cubic Ni4IrW [F-43m, No. 216] was studied in DFT-r2SCAN, where its formation energy equals -0.07 eV per atom.

Within DFT-HSE06, NaLuRhSb [P-43m] (remark: doubtful: it includes the strain energy of another functional's geometry) is found to have a formation energy of -0.60 eV per atom.

Sn5Pb2Si3 [Imm2] was studied in DFT-PBEsol, where its formation energy equals 0.20 eV per atom.

monoclinic germanium (Ge) [C2/m, No. 12] was studied in DFT-r2SCAN, where its density equals 4.926 g/cm³, its mean distance to the nearest neighbour equals 2.438 Å, its lattice constant a equals 11.17 Å, its lattice constant b equals 4.018 Å, its lattice constant c equals 6.816 Å and its β of the conventional cell equals 106.2 °. In experiments on Ge (Fd-3m), the density is 5.327 g/cm³ (298 K, given as specific gravity).